Compound & Space group & System & Theory & Remark & Result & measured \\
\hline
Ge$_{2}$SiSn & R3m & - & DFT (PBE) & - & density of states within about 0.4 eV of the Fermi energy 0.071 states/eV per atom & - \\
CGe$_{2}$Si$_{2}$Sn & Cm & - & SCAN & - & density of states within about 0.4 eV of the Fermi energy 0.134 states/eV per atom & - \\
iron monoselenide (FeSe) & P4/nmm & Cl substitutional on Se, Cl doping level: 25% & rev-vdW-DF2 & doubtful: the cells may be in different spin or electronic states, so their differences needn't come from the stated change & density of states within about 0.4 eV of the Fermi energy 0.818 states/eV per atom; DOS spin polarization near E$_{F}$ 14.82 %; net spin magnetic moment per cell 8.824 μ_B; largest atomic spin magnetic moment 2.137 μ_B & - \\
C14 Laves phase Fe$_{2}$Ti & P6$_{3}$/mmc & vanadium substitutional on Ti, V doping level: 25% & DFT-LDA & - & density of states within about 0.4 eV of the Fermi energy 1.342 states/eV per atom; DOS spin polarization near E$_{F}$ -3.60 %; net spin magnetic moment per cell 2.324 μ_B; largest atomic spin magnetic moment 0.523 μ_B & - \\
Ge$_{2}$MoSi$_{2}$W & P4mm & - & DFT (PBE) & - & density of states within about 0.4 eV of the Fermi energy 0.199 states/eV per atom & - \\
MoSi3C4 & Cm & - & r2SCAN meta-GGA & - & density of states within about 0.4 eV of the Fermi energy 0.191 states/eV per atom & - \\
Al$_{8}$CuMo$_{2}$Ni & P4/mmm & neutral Mo vacancy defect (next to 8 Al and 2 Ni), supercell of 24 atoms & DFT-LDA & - & density of states within about 0.4 eV of the Fermi energy 0.381 states/eV per atom & - \\
N$_{2}$VW & Imm2 & Mn substitutional on vanadium, 1 of 8 replaced & r2SCAN meta-GGA & - & density of states within about 0.4 eV of the Fermi energy 0.402 states/eV per atom; DOS spin polarization near E$_{F}$ 5.11 %; net spin magnetic moment per cell 4.821 μ_B; largest atomic spin magnetic moment 3.502 μ_B & - \\
CoGe$_{4}$NiPd$_{2}$ & Pm & Ga substitutional on Ge (site 1 of 4), Ga doping level: 25% & DFT (PBE) & - & density of states within about 0.4 eV of the Fermi energy 0.421 states/eV per atom & - \\
Eu$_{4}$SSe$_{3}$ & Pm$\bar{3}$m & - & PW91 & doubtful & density of states within about 0.4 eV of the Fermi energy 0.820 states/eV per atom; DOS spin polarization near E$_{F}$ 80.97 % & - \\
Ti6AgAu & Fm-3m & neutral Ag vacancy, 32-atom cell & r2SCAN meta-GGA & - & density of states within about 0.4 eV of the Fermi energy 1.485 states/eV per atom & - \\
CrNNb & P4/nmm & biaxially strained by -1.2% in the (001) plane & DFT (PBEsol) & - & density of states within about 0.4 eV of the Fermi energy 0.374 states/eV per atom & - \\
IrPtSi$_{2}$ & Pmn2$_{1}$ & (100) face, 3.5 Å thick layer & WC & - & density of states within about 0.4 eV of the Fermi energy 0.612 states/eV per atom & - \\
GaGdMg & P$\bar{6}$2m & - & optB86b-vdW+U & - & density of states within about 0.4 eV of the Fermi energy 0.396 states/eV per atom; DOS spin polarization near E$_{F}$ 12.39 %; largest atomic spin magnetic moment 6.907 μ_B & - \\
HfN & Immm & - & r2SCAN meta-GGA & - & density of states within about 0.4 eV of the Fermi energy 0.286 states/eV per atom & - \\
CHf$_{3}$N$_{3}$Ti & R3m & - & DFT (PBE) & - & density of states within about 0.4 eV of the Fermi energy 0.306 states/eV per atom & - \\
Co$_{12}$IrPd$_{3}$ & P$\bar{6}$m2 & - & DFT (PBEsol) & - & density of states within about 0.4 eV of the Fermi energy 1.005 states/eV per atom; DOS spin polarization near E$_{F}$ -47.59 %; largest atomic spin magnetic moment 1.826 μ_B; enthalpy of mixing ΔH$_{mix}$ from the P$\bar{6}$m2 end members IrCo$_{3}$ and PdCo$_{3}$ 16.07 meV per atom & - \\
iron diiodide (FeI$_{2}$) & P$\bar{3}$m1 & - & DFT (PBE) & - & density of states within about 0.4 eV of the Fermi energy 0.932 states/eV per atom; DOS spin polarization near E$_{F}$ -88.81 %; largest atomic spin magnetic moment 3.295 μ_B & ordered moment 3.7 μB (CdI2 type, for Fe) \\
NaNb$_{2}$O$_{5}$ & Cmmm & - & DFT (PBE) & - & density of states within about 0.4 eV of the Fermi energy 0.192 states/eV per atom & - \\
As$_{2}$P$_{2}$Zn$_{4}$Zr & P4/mmm & neutral Zn-on-Zr antisite, supercell of 36 atoms & DFT (PBE) & doubtful: the average over energy may be far from the value at the Fermi level itself, and can even change the other way & density of states within about 0.4 eV of the Fermi energy 0.202 states/eV per atom & - \\
rock-salt zirconium(III) nitride & Fm$\bar{3}$m & F substitutional on N, 1 of 16 replaced & DFT (PBEsol) & - & density of states within about 0.4 eV of the Fermi energy 0.325 states/eV per atom & - \\
Li$_{2}$Mg & Cmcm & Cd substitutional on Mg, 1 of 12 replaced & DFT (PBE) & - & density of states within about 0.4 eV of the Fermi energy 0.478 states/eV per atom & - \\
Fe3NiS4 & - & sheet & r2SCAN meta-GGA & doubtful & density of states within about 0.4 eV of the Fermi energy 0.602 states/eV per atom & - \\
B$_{3}$Re$_{7}$ & P6$_{3}$mc & - & DFT (PBEsol) & - & density of states within about 0.4 eV of the Fermi energy 0.507 states/eV per atom & - \\